Task: estimate the DFT (LDA) result for a Ru-on-Re substitution (Ru_Re) (site 2 of 4) in MoRe2Se4 in No. 1 (1 of 8 replaced) (remark: doubtful: the moment doesn't fit the electron count, so bands are partly filled on this k-mesh).
Answer: net spin magnetic moment per cell 0.732 Bohr magnetons and highest spin magnetic moment among all atomic sites 0.282 Bohr magnetons